Formula	System	Functional	Remark	Result
Si2N• dangling-bond center near the nitrided SiO₂/Si(110) interface	0.3 Å into the amorphous SiO2 from interface 2, total charge 0, reaction: N-H → bare N + H on a nearby anion	r2SCAN	one path at one site in one model; the end is hardly a minimum; not checked against measurements	barrier height for the reverse reaction 0.03 eV; reaction energy (negative = exothermic) 2.26 eV
silicon dangling bond back-bonded to three silicon atoms near the interface of HfSiO₄ with Si(001)	0.6 Å into the Si from interface 1, the upper (001) face of Si against HfSiO4, total charge +1, reaction: Si-H + H on an anion → bare Si + H2	HISS	one path at one site in one model; the H2 is bound to the site; the same calculation in HSE06 missed its lab check	barrier height for the reverse reaction 0.22 eV
Ge(111), with one H on each top Ge atom	etch step (*Ge)Ge(OH)3 + H2O(g) + NH3(g) → *GeH + Ge(OH)4(g) + NH3(g) (H2O breaking the last Ge-Ge back bond, with NH3 as the proton's relay; once the site has reacted with 2 H2O), 1.25 nm² cell	RPBE//r2SCAN+rVV10	r2SCAN+rVV10 missed its lab check on barriers; may include the relief of strain in an etched pit	ΔE‡_rev (adsorbed products → TS) 0.89 eV
OH-covered amorphous SiO₂ (4.1 nm⁻²)	etch step (*O)2SiF(OH) + HF(g) + HF(g) → (*O)2SiF2 + HF(g) + H2O(g) (HF replacing OH, with a second HF as the proton's relay), 1.45 nm² cell, Si site starting with one 1.59 Å bond to F and 1.59, 1.61 and 1.63 Å bonds to O	rev-vdW-DF2//r2SCAN+rVV10	r2SCAN+rVV10 missed its lab check on barriers; one patch of a glass that a learned potential made; one site of one small amorphous model; the reference surface relaxed to a lower form; the surface is metastable, as it has a lower form	reverse reaction barrier with an intermediate as the initial state 0.68 eV
a Si dangling bond (backed by three O) near the interface of nitrided SiO2 on Si0.75Ge0.25(110) strained to Si	6.1 Å into the amorphous SiO2 from interface 1, total charge 0, reaction: Si• + HF → Si-F + H	r2SCAN+rVV10	one path at one site in one model; the released atom ends up bonded, not free; not checked against measurements	barrier height for the reverse reaction 2.60 eV
near-interface O vacancy in a-SiO₂/β-Ga₂O₃(2̄01)	0.4 Å into the amorphous SiO2 from interface 1, total charge +1, reaction: H in the O vacancy → the vacancy + H on a nearby anion	HSE06	one path at one site in one model; an end point may not be fully relaxed; the climb out of an intermediate well exceeds this barrier; more than one step, with one saddle converged; the products have a lower arrangement; not checked against measurements	barrier height for the reverse reaction 0.25 eV
hydroxylated ZnO (wurtzite) (0001), 5.6 bridging OH/nm^2	reaction O-InEt2* + H2O → O-InEt(OH)* + C2H6 (co-reactant's ligand exchange; following O-H* + InEt3 → O-InEt2* + C2H6; the grafted In is bonded to one O and one OH of the surface), surface cell area 1.08 nm²	r2SCAN+rVV10	this method missed its lab check on barriers; a higher saddle may lie on the way; the barrier may be largely the molecule's release from another site; the polar slab has an unscreened field; the saddle covers only a later part of the step; the saddle covers only part of the step	ΔE‡_rev (adsorbed products) 1.50 eV
oxygen vacancy (V_O) close to the interface between amorphous La₂O₃ and amorphous HfO₂	1.3 Å into the amorphous HfO2 from interface 1, total charge +1, reaction: H in the O vacancy → the vacancy + H on a nearby anion	HSE06	one path at one site in one model; the products have a lower arrangement; not checked against measurements	barrier height for the reverse reaction 0.57 eV; reaction energy (negative = exothermic) 1.96 eV
otherwise H-terminated Si(001)-(2×1)	reaction GeCl3* + H* → GeCl2* + HCl(g) (elimination from an adsorbed fragment; the group's Cl leaves with the other site's H) at the two atoms of one dimer (Si-GeCl3 and Si-H), 2.36 nm² surface cell	RPBE//r2SCAN+rVV10	not checked against measurements; the path's product lies well above the lowest; the saddle may be that of another motion	ΔE‡_rev (adsorbed products → TS) -0.11 eV
amorphous Si₃N₄ with NH₂ and NH surface densities of 4.3 and 4.3 nm⁻²	etch step (*N)2(*NH)SiF + HF(g) + NH3(g) → (*N)2SiF2 + *NH2 + NH3(g) (HF breaking the Si-N back bond (to *NH), with NH3 as the proton's relay), Si site, starting coordination 1 F (1.61 Å) + 3 N (1.70, 1.78, 1.82 Å), rupture of the 1.70 Å bond, lateral cell area 1.16 nm²	HSE06-D3(BJ)//r2SCAN+rVV10	r2SCAN+rVV10 missed its lab check on barriers; a barrierless path may exist; a higher saddle may lie on the way; its edge-sharing tetrahedra may be unusually reactive; one patch of a glass that a learned potential made; one site of one small amorphous model; other bonds change too; the saddle covers only a later part of the step; the saddle covers only part of the step; the saddle may be that of another motion; the surface is metastable, as it has a lower form	ΔE‡_rev (adsorbed products → TS) 0.02 eV
near-interface trivalent silicon (two Si back bonds, one O back bond), Al₂O₃ on Si(001)	0.6 Å into the Si from interface 1, the upper (001) face of Si against Al2O3, total charge 0, reaction: among the atoms of Si-H + HCl, a step that breaks Si-H and O-H and forms Si-Cl, Al-O and H-H	HISS	one path at one site in one model; a more direct path may be much lower; the products have a lower arrangement; not checked against measurements	barrier height for the reverse reaction 0.72 eV
pristine rutile SnO₂(110)	etch step CCl4(g) → CCl3 (near the surface, with no covalent bond to it) + Cl (on 1 Sn), where the CCl3 is held as a cation (CCl4 breaking its C-Cl bond), 1.29 nm² supercell	HSE06-D3(BJ)//r2SCAN+rVV10	not checked against measurements; sensitive to the slab's thickness; the product is barely a minimum	energy barrier for the reverse reaction 0.00 eV
clean hexagonal La₂O₃(0001)	etch step *OH + *OH → *O + H2O(g) (H2O forming from OH and a neighbouring OH; once the site has reacted with 2 HBr), 1.20 nm² supercell	r2SCAN+rVV10	not checked against measurements; the initial surface may have a lower form; the product is barely a minimum	ΔE‡_rev (adsorbed products → TS) 0.01 eV
As3≡Ga• dangling bond near the HfO₂/GaAs(110) interface	1.0 Å into the GaAs from interface 2, the lower (110) face of GaAs against HfO2, total charge 0, reaction: Ga• + H2O → Ga-OH + H	HISS	one path at one site in one model; the dangling bond's spin starts on another atom; the released atom ends up bonded, not free; not checked against measurements	barrier height for the reverse reaction 1.13 eV
silicon dangling bond back-bonded to three silicon atoms near the interface of HfO₂ with Si(001)	0.7 Å into the Si from interface 2, the lower (001) face of Si against HfO2, total charge 0, reaction: Si-F + H2O → Si-OH + HF	r2SCAN+rVV10	one path at one site in one model; an end point may not be fully relaxed; more than one step, with one saddle converged; the path dips below its end; not checked against measurements	barrier height for the reverse reaction 0.54 eV
pristine In₀.₅Ga₀.₅As(110)	etch step *Ga + *AsH2 + HF(g) → *Ga-F + AsH3(g) (HF turning AsH2 into AsH3, with its F going to Ga; once the site has reacted with 2 HF), 1.46 nm² supercell	rev-vdW-DF2//r2SCAN+rVV10	not checked against measurements; a higher saddle may lie on the way; the alloy is an ordered stand-in; the saddle covers only a later part of the step; the saddle covers only part of the step	ΔE‡_rev (adsorbed products → TS) 0.10 eV